DFT results

We ran DFT-r2SCAN on YPaAl<sub>2</sub>C<sub>3</sub> (space group No. 31) and found that its ΔH<sub>f</sub> is -0.5 eV/atom.